DFT results

PET-OMAD-S (machine-learned potential) run on LiBiTi2O6 in R3, -1.5% biaxial strain in the (0001) plane finished: energy relative to the unstrained cell = 4.356 meV/atom, mean in-plane stress, positive in tension = -4.152 GPa
GGA-PBEsol run on Na3P in Fm-3m finished: lowest optical phonon at the zone centre (negative if imaginary) = 112.1 cm⁻¹
r²SCAN run on In3GaTe4 in I422 finished: mean electron mass = 0.17 electron masses
MACE-MPA-0 (machine-learned potential) run on VO2(B), -2% strain applied along the [100] axis finished: energy relative to the unstrained cell = 2.301 meV/atom, uniaxial stress, positive in tension = -3.071 GPa
GGA-PBE run on Fe3PtNi2 in P4/mmm, same cell size and shape as Fe3PtPd2 finished: density of states within about 0.2 eV of the Fermi level = 0.824 states/eV per atom, spin polarisation near the Fermi level = -57.63 %, largest spin moment on one atom = 2.932 μB
GGA-PBEsol run on WIrCoAl in P4mm finished: calculated band gap = 0.00 eV
r²SCAN run on LaYPt4Si4 in Cmmm finished: energy of formation = -1.11 eV per atom
vdW-DF-cx run on Cu2ZnTiS4 in I-42m (remark: without LO-TO splitting) finished: top optical phonon = 416 cm⁻¹
PET-MAD-S 1.6 (machine-learned potential) run on SrHfP6 in Cm finished: energy of formation = -0.50 eV per atom
LDA run on In2GaAlN4 in P1, P1-type order, 67% pairs of dissimilar atoms (remark: doubtful: it includes the strain energy of another functional's geometry) finished: energy of formation = -0.60 eV per atom
GGA-PBEsol run on Pb2SnTiO6 in P21/c, (001) biaxial strain, ε = +1.5% finished: longest distance from Pb to its first shell of neighbours = 2.859 Å, strain normal to the (001) plane = -1.256 %
GGA-PBEsol run on C in R-3 (remark: without LO-TO splitting) finished: top optical phonon = 1253 cm⁻¹ [observed: C (diamond, Fd-3m): highest zone-centre phonon = 1332 cm⁻¹ (single crystal, Raman)]